First-principles data

Hf2 Mo1 S6 (R-3), at 2 GPa | r²SCAN+D3(BJ) | reflectance at 589 nm 37.59 % | refractive index n (λ = 589 nm) 3.731 | refractive index n (λ = 193 nm) 2.239 | k at 193 nm 1.662